CaIn2Te4 [I4/m, No. 87] / HSE06 / lowest zone-center optical phonon frequency (negative if imaginary) -26.82 1/cm